Task: estimate the DFT-r2SCAN result for Ti5VMn6 (space group Immm).
Answer: states at the Fermi level per eV per atom of its element (Ti 3d) 0.68, states at the Fermi level per eV per atom of its element (V 3d) 0.36 and states at the Fermi level per eV per atom of its element (Mn 3d) 0.79

Task: estimate the DFT-r2SCAN result for Ag3CuSc4 (space group P4/mmm, tetragonal).
Answer: electrons per atom (filled shells, Sc 3d) 1.9, band centre from the Fermi level (filled shells, Sc 3d) -1.76 eV, electrons per atom (filled shells, Cu 3d) 9.7, band centre from the Fermi level (filled shells, Cu 3d) -3.27 eV, electrons per atom (filled shells, Ag 4d) 9.7 and band centre from the Fermi level (filled shells, Ag 4d) -5.39 eV

Task: estimate the DFT-r2SCAN result for InPt4Sr2Sb3 (space group P-4m2, tetragonal).
Answer: states at Fermi level with spin-orbit coupling 0.48 per eV per atom

Task: estimate the r²SCAN+rVV10 result for C8H20I4N2Pb (space group P21/c).
Answer: mean Bader charge (N) -1.13 e, mean Bader charge (H) 0.16 e, mean Bader charge (Pb) 1.01 e, mean Bader charge (C) 0.07 e and mean Bader charge (I) -0.62 e